{"compound": "LiSiBO4", "space_group": "C2221", "method": "r2SCAN", "calculated band gap [eV]": 7.00}
{"compound": "La2YNi2", "space_group": "R-3", "system": "no spin", "method": "r2SCAN", "calculated band gap [eV]": 0.00}
{"compound": "tetragonal Rh₂HfGe", "space_group": "I4/mmm, No. 139", "method": "r2SCAN", "calculated band gap [eV]": 0.00}
{"compound": "monoclinic TlInBr₄Cl₂", "space_group": "C2, No. 5", "method": "HSE06", "calculated band gap [eV]": 2.75}
{"compound": "orthorhombic CrSiO₅", "space_group": "Cmc2₁, No. 36", "method": "HSE06", "calculated band gap [eV]": 4.19}
{"compound": "CaTaSbO6", "space_group": "P312", "method": "r2SCAN", "calculated band gap [eV]": 3.64}
{"compound": "monoclinic K₃LaV₂O₈", "space_group": "C2/m, No. 12", "method": "HSE06", "calculated band gap [eV]": 5.07}
{"compound": "orthorhombic YCl₃", "space_group": "Cmcm, No. 63", "method": "r²SCAN+D4", "calculated band gap [eV]": 4.02}
{"compound": "tetragonal LaCu₂P₂", "space_group": "I4/mmm, No. 139", "method": "r2SCAN", "calculated band gap [eV]": 0.00}
{"compound": "monoclinic ordered In₀.₅Al₀.₅S", "space_group": "P2₁/c, No. 14", "method": "r²SCAN+rVV10", "calculated band gap [eV]": 1.71}
{"compound": "NbS2Cl2", "space_group": "P-1", "method": "HSE06", "calculated band gap [eV]": 2.52, "experiment": "NbS2Cl2 (C2/m): band gap = 1.89 eV (single crystal, 298 K, indirect, optical absorption)"}
{"compound": "rhombohedral La₂ZnO₃S", "space_group": "R3m, No. 160", "method": "HSE06", "calculated band gap [eV]": 4.19}
{"compound": "monoclinic CsKWO₄", "space_group": "C2/m, No. 12", "method": "HSE06", "calculated band gap [eV]": 6.24}
{"compound": "La8Sb7", "space_group": "Fm-3m", "method": "r2SCAN", "calculated band gap [eV]": 0.00}
{"compound": "hexagonal BaPtAu", "space_group": "P6₃/mmc, No. 194", "method": "r²SCAN+rVV10", "calculated band gap [eV]": 0.00}
{"compound": "tetragonal CsAu₂Sn₂", "space_group": "I4/mmm, No. 139", "method": "r2SCAN", "calculated band gap [eV]": 0.00}